With DFT-PBEsol, we obtain for SnSi3C4 (P3m1) (+3% biaxial strain in the (0001) plane, other dimensions held) a total (electronic + ionic) dielectric constant of 11.9.